Computed values

According to band alignment (HSE06, as a correction to r2SCAN), the (10-1) surface of BaSiO3 [C2/c] has a ΔEc relative to GaN (HSE06) of 2.09 eV, a HSE06 VBO for holes coming from GaN of 0.98 eV and a minimum carrier injection barrier from GaN at the lowest-energy surface in HSE06 of 0.98 eV.
At the DFT-r2SCAN level, the (110) facet of ScZr₄N₄ [I4/m, #87] shows a surface energy of 2.07 J/m2.